DFT results

Calculations on MoCl5 adsorbed on a full inhibitor layer of hexanethiol (bound by HexSH → C6H13S* + ½ H2; 5.6 per nm²) on bare TiN(100) slab (1.78 nm² cell) with r2SCAN+rVV10 (remark: the adsorbed precursor is ionized, so this holds only at about one per cell) yield a shortest distance from the molecule's Mo to an inhibitor's H of 2.98 Å, a height of the precursor's Mo above the undisturbed layer's top heavy atom of 3.2 Å and a net Bader charge of the adsorbed molecule of -0.42 e.

Calculations on tricarbonyl(cycloheptatriene)molybdenum adsorbed on a full inhibitor layer of butanal (bound by butanal → C4H7O* + ½ H2; 5.9 per nm²), less one molecule per cell, on bare Mo(110) (1.54 nm² cell) with r2SCAN+rVV10 yield a shortest distance from the molecule's Mo to an inhibitor's H of 3.30 Å, a height of the precursor's Mo above the undisturbed layer's top heavy atom of 2.2 Å and a net Bader charge of the adsorbed molecule of -0.04 e.